First-principles data

Q: What does HSE06 hybrid DFT give for a defect pair of lanthanum incorporated on the hafnium sublattice and a copper interstitial in monoclinic hafnia (charge +1, spin 1/2, about C1 symmetry, nucleus: O with 1 Cu at 1.91 Å, 2 Hf at 2.06 to 2.17 Å and 1 La at 2.34 Å, 1.91 Å from the atom with the most spin)?
A: The net p spin on the atom (in its PAW sphere) is 0.074 electrons.